Relaxed structures from a DFT study of Sn on W's site at the ⟨100⟩ edge dislocation in W (Im-3m)

They can include metastable forms and reference structures, such as a clean host or a free molecule. Learned potentials proposed many of the starting structures, and made any amorphous part.

The defect in the dipole's cell (SnW587), relaxed in PBEsol with the first 382 atoms held:
588
Lattice="33.445 0 0 0.0809 31.2054 2.2307 0 0 8.9226" pbc="T T T"
W 2.45 0.112 2.232
W 15.821 0.064 2.232
W 5.795 0.27 2.232
W 12.425 0.322 2.232
W 9.115 0.389 2.233
W 24.232 1.835 2.231
W 20.968 1.888 2.232
W 27.504 1.912 2.231
W 30.802 2.045 2.232
W 17.658 2.068 2.232
W 0.664 2.185 2.232
W 3.999 2.333 2.232
W 14.274 2.309 2.232
W 7.396 2.539 2.232
W 10.779 2.627 2.232
W 22.636 4.068 2.231
W 25.859 4.076 2.231
W 19.402 4.161 2.232
W 29.096 4.163 2.231
W 16.137 4.323 2.232
W 32.348 4.284 2.231
W 2.171 4.414 2.232
W 12.809 4.541 2.233
W 5.481 4.56 2.232
W 8.957 4.834 2.232
W 21.084 6.326 2.231
W 24.266 6.288 2.231
W 27.449 6.329 2.231
W 17.896 6.437 2.232
W 30.641 6.422 2.231
W 0.392 6.541 2.232
W 14.69 6.59 2.232
W 3.595 6.667 2.232
W 11.393 6.681 2.233
W 6.807 6.814 2.232
W 22.718 8.534 2.231
W 25.854 8.534 2.232
W 19.59 8.608 2.232
W 28.993 8.598 2.231
W 16.487 8.743 2.232
W 32.126 8.707 2.232
W 1.792 8.837 2.232
W 13.454 8.913 2.232
W 4.85 8.987 2.232
W 7.802 9.185 2.233
W 10.563 9.183 2.232
W 21.205 10.814 2.231
W 24.3 10.77 2.231
W 27.401 10.803 2.231
W 18.135 10.932 2.232
W 30.495 10.9 2.231
W 0.12 11.032 2.232
W 15.109 11.109 2.232
W 3.159 11.185 2.232
W 12.132 11.34 2.232
W 6.156 11.366 2.233
W 9.147 11.52 2.232
W 31.969 13.237 2.232
W 16.683 13.304 2.232
W 1.557 13.392 2.232
W 13.679 13.516 2.232
W 4.576 13.559 2.232
W 7.603 13.698 2.233
W 10.657 13.694 2.232
W 33.437 15.603 2.232
W 15.21 15.702 2.232
W 3.022 15.76 2.233
W 6.063 15.893 2.233
W 9.124 15.944 2.233
W 12.184 15.875 2.233
W 1.46 17.969 2.232
W 4.512 18.101 2.233
W 13.72 18.072 2.232
W 7.584 18.179 2.233
W 10.661 18.172 2.233
W 2.935 20.306 2.233
W 6.028 20.403 2.233
W 9.13 20.437 2.233
W 12.224 20.392 2.233
W 4.436 22.608 2.233
W 7.576 22.673 2.232
W 10.712 22.672 2.233
W 2.789 24.784 2.233
W 5.981 24.877 2.233
W 9.164 24.918 2.233
W 12.345 24.88 2.233
W 1.082 26.922 2.233
W 4.334 27.044 2.233
W 14.027 27.045 2.232
W 7.571 27.131 2.233
W 10.794 27.138 2.233
W 32.765 29.021 2.232
W 15.771 29.138 2.232
W 2.628 29.161 2.232
W 5.926 29.295 2.233
W 12.462 29.318 2.232
W 9.198 29.371 2.233
W 17.608 31.142 2.232
W 30.98 31.095 2.232
W 0.782 0.036 4.463
W 4.119 0.189 4.463
W 14.101 0.205 4.463
W 7.46 0.346 4.463
W 10.766 0.388 4.463
W 22.601 1.844 4.462
W 25.863 1.861 4.462
W 19.317 1.969 4.462
W 29.15 1.976 4.462
W 32.454 2.115 4.462
W 15.971 2.182 4.463
W 2.324 2.257 4.463
W 5.684 2.424 4.463
W 12.457 2.529 4.462
W 9.075 2.605 4.463
W 21.022 4.102 4.462
W 24.245 4.059 4.462
W 27.475 4.113 4.462
W 17.77 4.238 4.462
W 30.719 4.221 4.462
W 0.532 4.348 4.462
W 14.488 4.428 4.463
W 3.808 4.481 4.462
W 7.179 4.674 4.463
W 10.594 4.912 4.462
W 22.674 6.297 4.462
W 25.855 6.3 4.462
W 19.489 6.374 4.462
W 29.042 6.37 4.462
W 16.29 6.512 4.463
W 32.237 6.48 4.462
W 1.988 6.603 4.462
W 5.187 6.731 4.463
W 13.061 6.655 4.463
W 8.479 6.904 4.462
W 24.284 8.525 4.462
W 21.151 8.563 4.462
W 27.423 8.559 4.462
W 30.56 8.65 4.462
W 18.032 8.67 4.462
W 0.24 8.77 4.463
W 14.951 8.826 4.463
W 3.329 8.908 4.463
W 11.968 9.009 4.462
W 6.335 9.067 4.464
W 9.197 9.36 4.463
W 22.75 10.782 4.462
W 25.85 10.777 4.462
W 28.95 10.845 4.462
W 19.666 10.865 4.462
W 16.614 11.014 4.463
W 32.033 10.962 4.462
W 1.644 11.107 4.463
W 13.614 11.212 4.463
W 4.661 11.273 4.463
W 7.637 11.475 4.463
W 10.658 11.481 4.463
W 0.043 13.313 4.463
W 15.179 13.408 4.463
W 3.068 13.475 4.463
W 6.085 13.639 4.463
W 12.176 13.619 4.463
W 9.13 13.722 4.463
W 1.507 15.683 4.463
W 4.54 15.831 4.463
W 13.7 15.797 4.463
W 7.59 15.933 4.464
W 10.656 15.926 4.463
W 2.984 18.04 4.463
W 12.194 18.133 4.463
W 6.046 18.15 4.464
W 9.123 18.187 4.464
W 4.48 20.361 4.463
W 7.579 20.429 4.463
W 10.68 20.424 4.464
W 2.869 22.557 4.463
W 6.007 22.647 4.463
W 12.279 22.643 4.463
W 9.146 22.681 4.463
W 4.387 24.836 4.464
W 7.574 24.906 4.463
W 10.756 24.91 4.463
W 2.711 26.986 4.463
W 5.955 27.093 4.463
W 9.185 27.148 4.463
W 12.408 27.104 4.463
W 0.975 29.091 4.463
W 4.28 29.231 4.463
W 14.113 29.237 4.463
W 7.566 29.345 4.463
W 10.829 29.363 4.463
W 32.647 31.17 4.463
W 2.45 0.112 6.693
W 15.821 0.064 6.694
W 5.795 0.27 6.694
W 12.425 0.322 6.694
W 9.115 0.389 6.694
W 24.232 1.835 6.693
W 20.968 1.888 6.693
W 27.504 1.912 6.693
W 30.802 2.045 6.693
W 17.658 2.068 6.693
W 0.664 2.185 6.693
W 3.999 2.333 6.693
W 14.274 2.309 6.694
W 7.396 2.539 6.694
W 10.779 2.627 6.694
W 22.636 4.068 6.693
W 25.859 4.076 6.693
W 19.402 4.161 6.693
W 29.096 4.163 6.693
W 16.137 4.323 6.693
W 32.348 4.284 6.693
W 2.171 4.414 6.693
W 12.809 4.541 6.694
W 5.481 4.56 6.694
W 8.957 4.834 6.694
W 21.084 6.326 6.693
W 24.266 6.288 6.693
W 27.449 6.329 6.693
W 17.896 6.437 6.693
W 30.641 6.422 6.693
W 0.392 6.541 6.693
W 14.69 6.59 6.693
W 3.595 6.667 6.693
W 11.393 6.681 6.694
W 6.807 6.814 6.693
W 22.718 8.534 6.693
W 25.854 8.534 6.693
W 19.59 8.608 6.693
W 28.993 8.598 6.693
W 16.487 8.743 6.693
W 32.126 8.707 6.693
W 1.792 8.837 6.693
W 13.454 8.913 6.693
W 4.85 8.987 6.694
W 7.802 9.185 6.694
W 10.563 9.183 6.694
W 21.205 10.814 6.693
W 24.3 10.77 6.692
W 27.401 10.803 6.693
W 18.135 10.932 6.693
W 30.495 10.9 6.693
W 0.12 11.032 6.693
W 15.109 11.109 6.693
W 3.159 11.185 6.693
W 12.132 11.34 6.693
W 6.156 11.366 6.694
W 9.147 11.52 6.694
W 31.969 13.237 6.693
W 16.683 13.304 6.693
W 1.557 13.392 6.693
W 13.679 13.516 6.694
W 4.576 13.559 6.694
W 7.603 13.698 6.694
W 10.657 13.694 6.694
W 33.437 15.603 6.694
W 15.21 15.702 6.693
W 3.022 15.76 6.694
W 6.063 15.893 6.694
W 9.124 15.944 6.694
W 12.184 15.875 6.694
W 1.46 17.969 6.694
W 4.512 18.101 6.694
W 13.72 18.072 6.694
W 7.584 18.179 6.694
W 10.661 18.172 6.694
W 2.935 20.306 6.694
W 6.028 20.403 6.694
W 9.13 20.437 6.694
W 12.224 20.392 6.694
W 4.436 22.608 6.694
W 7.576 22.673 6.694
W 10.712 22.672 6.694
W 2.789 24.784 6.694
W 5.981 24.877 6.694
W 9.164 24.918 6.694
W 12.345 24.88 6.694
W 1.082 26.922 6.694
W 4.334 27.044 6.694
W 14.027 27.045 6.694
W 7.571 27.131 6.694
W 10.794 27.138 6.694
W 32.765 29.021 6.693
W 15.771 29.138 6.694
W 2.628 29.161 6.694
W 5.926 29.295 6.694
W 12.462 29.318 6.694
W 9.198 29.371 6.694
W 17.608 31.142 6.693
W 30.98 31.095 6.693
W 0.782 0.036 8.924
W 4.119 0.189 8.924
W 14.101 0.205 8.925
W 7.46 0.346 8.925
W 10.766 0.388 8.925
W 22.601 1.844 8.924
W 25.863 1.861 8.924
W 19.317 1.969 8.924
W 29.15 1.976 8.924
W 32.454 2.115 8.924
W 15.971 2.182 8.924
W 2.324 2.257 8.924
W 5.684 2.424 8.925
W 12.457 2.529 8.924
W 9.075 2.605 8.925
W 21.022 4.102 8.924
W 24.245 4.059 8.924
W 27.475 4.113 8.924
W 17.77 4.238 8.924
W 30.719 4.221 8.924
W 0.532 4.348 8.924
W 14.488 4.428 8.925
W 3.808 4.481 8.924
W 7.179 4.674 8.924
W 10.594 4.912 8.924
W 22.674 6.297 8.924
W 25.855 6.3 8.924
W 19.489 6.374 8.924
W 29.042 6.37 8.923
W 16.29 6.512 8.924
W 32.237 6.48 8.924
W 1.988 6.603 8.924
W 5.187 6.731 8.925
W 13.061 6.655 8.925
W 8.479 6.904 8.924
W 24.284 8.525 8.924
W 21.151 8.563 8.924
W 27.423 8.559 8.924
W 30.56 8.65 8.924
W 18.032 8.67 8.924
W 0.24 8.77 8.924
W 14.951 8.826 8.924
W 3.329 8.908 8.924
W 11.968 9.009 8.924
W 6.335 9.067 8.925
W 9.196 9.36 8.925
W 22.75 10.782 8.924
W 25.85 10.777 8.924
W 28.95 10.845 8.924
W 19.666 10.865 8.924
W 16.614 11.014 8.925
W 32.033 10.962 8.924
W 1.644 11.107 8.925
W 13.614 11.212 8.924
W 4.661 11.273 8.925
W 7.637 11.475 8.925
W 10.658 11.481 8.925
W 0.043 13.313 8.925
W 15.179 13.408 8.924
W 3.068 13.475 8.924
W 6.085 13.639 8.925
W 12.176 13.619 8.925
W 9.13 13.722 8.925
W 1.507 15.683 8.924
W 4.54 15.831 8.924
W 13.7 15.797 8.924
W 7.59 15.933 8.924
W 10.656 15.926 8.924
W 2.984 18.04 8.924
W 12.194 18.133 8.924
W 6.046 18.15 8.924
W 9.123 18.187 8.924
W 4.48 20.361 8.924
W 7.579 20.429 8.924
W 10.68 20.424 8.924
W 2.869 22.557 8.924
W 6.007 22.647 8.924
W 12.279 22.643 8.924
W 9.146 22.681 8.924
W 4.387 24.836 8.924
W 7.574 24.906 8.924
W 10.756 24.91 8.924
W 2.711 26.986 8.924
W 5.955 27.093 8.924
W 9.185 27.148 8.924
W 12.408 27.104 8.924
W 0.975 29.091 8.924
W 4.28 29.231 8.924
W 14.113 29.237 8.924
W 7.566 29.345 8.924
W 10.829 29.363 8.924
W 32.647 31.17 8.924
W 22.771 13.032 2.231
W 25.848 13.027 2.231
W 19.711 13.129 2.232
W 28.918 13.107 2.232
W 21.246 15.325 2.228
W 24.309 15.258 2.232
W 27.37 15.317 2.228
W 18.219 15.497 2.232
W 30.408 15.451 2.232
W 22.775 17.501 2.233
W 25.829 17.509 2.233
W 19.75 17.679 2.228
W 28.85 17.658 2.229
W 31.87 17.817 2.231
W 16.746 17.896 2.231
W 24.29 19.674 2.231
W 21.294 19.833 2.235
W 27.27 19.854 2.235
W 30.265 20.028 2.228
W 18.315 20.085 2.229
W 33.307 20.175 2.232
W 15.29 20.272 2.231
W 28.573 22.235 2.225
W 19.969 22.269 2.229
W 31.634 22.37 2.23
W 1.303 22.498 2.232
W 16.934 22.456 2.232
W 13.837 22.598 2.231
W 21.983 24.399 2.246
W 26.595 24.445 2.235
W 29.84 24.541 2.229
W 18.731 24.605 2.231
W 33.039 24.664 2.233
W 15.533 24.77 2.232
W 24.126 26.272 2.202
W 20.667 26.633 2.238
W 28.001 26.654 2.245
W 31.269 26.792 2.233
W 17.306 26.878 2.231
W 22.595 28.632 2.23
W 25.987 28.616 2.226
W 19.172 28.893 2.232
W 29.448 28.881 2.238
W 24.31 30.804 2.231
W 20.99 30.913 2.232
W 27.621 30.927 2.235
W 22.862 21.953 2.276
W 25.632 22.032 2.285
W 24.309 13.017 4.462
W 21.237 13.071 4.462
W 27.385 13.059 4.462
W 18.192 13.207 4.462
W 30.446 13.168 4.462
W 22.776 15.276 4.462
W 25.841 15.274 4.462
W 19.729 15.402 4.462
W 28.89 15.379 4.462
W 31.922 15.526 4.462
W 16.714 15.599 4.462
W 24.302 17.49 4.462
W 21.253 17.572 4.462
W 27.346 17.573 4.462
W 30.361 17.738 4.462
W 18.247 17.787 4.462
W 33.385 17.895 4.462
W 15.236 17.992 4.462
W 22.774 19.706 4.462
W 25.794 19.738 4.462
W 28.765 19.945 4.462
W 19.808 19.969 4.462
W 31.781 20.103 4.462
W 1.395 20.244 4.463
W 16.81 20.184 4.462
W 13.762 20.34 4.462
W 24.232 21.863 4.462
W 21.431 22.135 4.462
W 27.105 22.157 4.461
W 30.098 22.304 4.463
W 18.461 22.363 4.462
W 33.187 22.436 4.462
W 15.392 22.535 4.463
W 24.909 24.4 4.462
W 20.351 24.496 4.462
W 28.235 24.485 4.462
W 31.442 24.602 4.463
W 1.193 24.725 4.463
W 17.141 24.692 4.462
W 13.94 24.834 4.462
W 22.501 26.423 4.463
W 26.271 26.56 4.462
W 29.641 26.729 4.462
W 18.979 26.769 4.462
W 32.903 26.858 4.463
W 15.665 26.969 4.462
W 24.304 28.56 4.462
W 20.911 28.74 4.462
W 27.753 28.786 4.462
W 17.467 29.02 4.462
W 31.114 28.953 4.462
W 22.658 30.835 4.462
W 25.956 30.839 4.462
W 19.311 31.016 4.462
W 29.305 31.019 4.462
W 22.861 21.95 6.649
W 25.632 22.035 6.637
W 22.771 13.032 6.693
W 25.848 13.027 6.693
W 19.711 13.129 6.692
W 28.918 13.107 6.692
W 21.247 15.325 6.695
W 24.309 15.258 6.691
W 27.37 15.317 6.695
W 18.219 15.496 6.692
W 30.408 15.451 6.692
W 22.775 17.501 6.691
W 25.829 17.509 6.69
W 19.749 17.679 6.696
W 28.849 17.658 6.695
W 31.87 17.817 6.693
W 16.746 17.896 6.693
W 24.291 19.674 6.693
W 21.294 19.832 6.689
W 27.269 19.855 6.688
W 30.265 20.029 6.697
W 18.315 20.085 6.695
W 33.307 20.175 6.693
W 15.291 20.272 6.693
W 28.573 22.234 6.698
W 19.969 22.269 6.696
W 31.635 22.37 6.694
W 1.303 22.498 6.694
W 16.935 22.456 6.694
W 13.837 22.598 6.693
W 21.984 24.399 6.678
W 26.596 24.446 6.689
W 29.84 24.541 6.697
W 18.731 24.605 6.694
W 33.04 24.664 6.693
W 15.533 24.77 6.693
W 24.125 26.271 6.722
W 20.668 26.633 6.686
W 28.001 26.654 6.679
W 31.269 26.792 6.692
W 17.306 26.878 6.693
W 22.595 28.632 6.695
W 25.987 28.616 6.696
W 19.172 28.893 6.692
W 29.448 28.881 6.686
W 24.31 30.805 6.693
W 20.991 30.913 6.692
W 27.621 30.927 6.689
W 24.309 13.018 8.923
W 21.237 13.07 8.923
W 27.385 13.058 8.923
W 18.192 13.21 8.924
W 30.446 13.169 8.924
W 22.775 15.274 8.923
W 25.843 15.273 8.923
W 19.728 15.399 8.923
W 28.892 15.377 8.923
W 31.924 15.526 8.924
W 16.712 15.6 8.924
W 24.302 17.473 8.923
W 21.258 17.578 8.923
W 27.339 17.579 8.923
W 30.356 17.737 8.923
W 18.25 17.787 8.923
W 33.384 17.896 8.924
W 15.237 17.993 8.924
W 22.792 19.711 8.924
W 25.774 19.746 8.923
W 19.816 19.979 8.923
W 28.756 19.95 8.923
W 31.778 20.104 8.923
W 1.394 20.244 8.925
W 16.812 20.187 8.923
W 13.762 20.341 8.924
W 21.478 22.126 8.924
Sn 24.223 22.114 8.923
W 27.038 22.167 8.922
W 30.076 22.304 8.924
W 18.478 22.364 8.923
W 33.183 22.436 8.924
W 15.396 22.535 8.924
W 20.353 24.492 8.923
W 28.241 24.489 8.923
W 31.441 24.601 8.924
W 1.194 24.725 8.924
W 17.141 24.69 8.924
W 24.838 24.71 8.923
W 13.94 24.834 8.924
W 22.393 26.432 8.924
W 26.389 26.622 8.924
W 29.647 26.733 8.924
W 18.979 26.767 8.924
W 32.904 26.856 8.924
W 15.666 26.968 8.924
W 24.303 28.556 8.923
W 20.893 28.749 8.923
W 27.811 28.82 8.923
W 17.469 29.021 8.924
W 31.119 28.954 8.923
W 22.658 30.833 8.924
W 25.959 30.839 8.923
W 19.308 31.02 8.924
W 29.316 31.026 8.924
